Formula; System; Method; Minimum ruthenium–fluorine Wiberg bond index; Maximum Ru–F bond order (Wiberg); Ruthenium–water Wiberg bond order (WBO)
[RuF3(H2O)3](aq); octahedral, one unpaired electron; ωB97M-V/SMD//B3LYP-D4 with no outer waters; 0.45; 0.50; 0.31